First-principles data

rutile TiO$_{2}$ in P4$_{2}$/mnm, fluorine-for-oxygen substitution, charge +1 | DFT (r2SCAN) (remark: such values missed their lab check, which had only other elements) | initial-state Ti 2p binding-energy shift from the perfect crystal (one atom 2.1 Å from the defect's centre, the lower in value of 2 sorts there): -0.10 eV | initial-state Ti 2p binding-energy shift from the perfect crystal (mean over 2 atoms 2.1 Å from the defect's centre, the higher in value of 2 sorts there): -0.03 eV